DFT results

With DFT-HSE06, we obtain for Y2CuAgSn (Amm2) (at 2 GPa) a density of states N(E) averaged over approximately E_F ± 0.2 eV of 0.543 states/eV per atom.
Calculations on K1 S1 Sc1 Te1 (R3m) with DFT-r2SCAN yield an ω_max(Γ) of the simulation cell of 290.8 cm-1.